Computed values

the potassium plutonium molybdenum oxide KPuMo2O8 in P-3m1, No. 164 was studied in r2SCAN, where its calculated electronic band gap equals 0.8 eV. the rubidium lithium indium fluoride Rb2LiInF6 in Fm-3m, No. 225 was studied in HSE06, where its calculated electronic band gap equals 7.8 eV. the lithium magnesium indium chloride LiMgInCl6 in P-31c, No. 163 was studied in HSE06, where its calculated electronic band gap equals 5.0 eV. Within r2SCAN, Ti2MoAl3 intermetallic in Cmmm, No. 65 is found to have a calculated electronic band gap of 0.0 eV. AgGa2O2(AsO4) in C2/c, No. 15 was studied in HSE06, where its calculated electronic band gap equals 3.2 eV. CaHf(BO3)2 in R-3, No. 148 was studied in HSE06, where its calculated electronic band gap equals 7.0 eV. Li3Sr2YbBiSb2 in Amm2, No. 38 was studied in HSE06, where its calculated electronic band gap equals 1.2 eV. Within r2SCAN, the strontium calcium copper oxide SrCa3Cu2O6 in Cm, No. 8 is found to have a calculated electronic band gap of 1.1 eV. Within HSE06, CaCu3Cr4O12 in Im-3 is found to have a calculated electronic band gap of 0.0 eV. Within HSE06, the zirconium titanium selenide Zr3TiSe8 in R-3m, No. 166 is found to have a calculated electronic band gap of 0.6 eV. the lithium copper oxide LiCuO2 in C2/m, No. 12 was studied in HSE06, where its calculated electronic band gap equals 2.3 eV. Within HSE06, the magnesium mercury sulfide MgHgS2 in Cm, No. 8 is found to have a calculated electronic band gap of 2.0 eV.